Calculated properties

Task: estimate the evGW0@r²SCAN result for RuO4 [C2/c].
Answer: calculated smallest direct gap 5.274 eV

Q: What does vdW-DF2 give for Lu4P3Bi [Pm-3m]?
A: The longitudinal acoustic velocity (polycrystalline average) is 4.143 km s⁻¹, the vt (polycrystal) is 2.516 km s⁻¹ and the Debye temperature from elastic constants is 282.2 K.

Task: estimate the r2SCAN result for Ca2CrVO6 [C2/m].
Answer: average distance from the V site to its 6 nearest neighbors 1.874 Å

Q: What does r2SCAN give for Hf3TiO8 [R-3m] (at 15 GPa)?
A: The calculated smallest direct gap is 2.573 eV.